DFT results

Crystal; Space group; Case; Method; Remark; Result; observed
orthorhombic perovskite barium titanium oxide; -; +1.5% [010]/[001] shear strain; HSE06; -; calculated band gap 3.65 eV; BaTiO3 (perovskite): band gap 3.2 eV (approximate, undoped)
hexagonal zinc(II) sulfide; -; +1.5% [0001]/[1-100] shear strain; DD-RSH-CAM; -; calculated minimum vertical band gap 4.133 eV; unstrained ZnS (2H, P63mc): band gap 3.91 eV (2 K, gap at Gamma)
rhombohedral Sr2PtZn; R3m, no. 160; -; PBEsol; -; "C13 11.62 GPa; C33 27.40 GPa; C44 6.05 GPa; directionally averaged bare plasma frequency 3.607 eV; bare in-plane plasma frequency ω_p,ab 3.608 eV; ω_p ∥ c 3.607 eV"; -
cubic YScCuNi; F-43m, no. 216; -; LDA; -; formation energy -0.32 eV per atom; -
tetragonal Y2BiO2; I4/mmm, no. 139; biaxial ε_∥ = +2.4%, (100) plane; r2SCAN; -; cell volume per atom 20.7 A^3/atom; -
ilmenite-type zinc metatitanate; -; uniaxial ε_[0001] = +2.25%, ε_⊥ = 0; r2SCAN+D3(BJ)-ATM; -; "lowest q = 0 optical phonon frequency ν_opt (minus sign if imaginary) 129.8 cm-1; mean clamped-ion dielectric constant 5.282; isotropically averaged refractive index n(λ → ∞) 2.298; optical anisotropy Δn (n_e − n_o) -0.210"; -
monoclinic Be2SnGeP2As2; C2, no. 5; -; AM05; doubtful: it includes the strain energy of another functional's geometry; formation energy -0.17 eV per atom; -
trigonal Nb4Ta3Mo2; P-3m1, no. 164; -; PET-OMAD-S (machine-learned potential); without LO-TO splitting; highest Γ-point phonon frequency 218 cm-1; -
trigonal InSbSSe2; P3m1, no. 156; -; rVV10; -; lowest q = 0 optical phonon frequency ν_opt (minus sign if imaginary) 36.01 cm-1; -
monoclinic CdSnS2; C2/m, no. 12; biaxial ε_∥ = -1.2%, (001) plane; CHGNet 0.3.0 (machine-learned potential); -; lowest q = 0 optical phonon frequency ν_opt (minus sign if imaginary) -125.3 cm-1; -
tetragonal MoRh2Zn; P4/mmm, no. 123; -; PET-MAD-S 1.6 (machine-learned potential); without LO-TO splitting; highest Γ-point phonon frequency 229 cm-1; -
orthorhombic Ca3MgO4; Cmmm, no. 65; +0.8% axial strain in the [001] direction; r2SCAN; -; "total energy per atom referenced to zero strain 0.493 meV/atom; uniaxial normal stress (compression negative) 1.548 GPa"; -